DFT results

LiBaH3 (space group Pm-3m), neutral vacancy on the H sublattice, 40-atom cell, from the pure elements by SevenNet-0 (machine-learned potential) -> E_f 0.65 eV
AlB2-type NbB2 (space group P6/mmm), neutral native B interstitial, 24-atom cell, Nb-rich by SCAN (remark: doubtful: it includes the strain energy of another functional's geometry) -> E_f 7.19 eV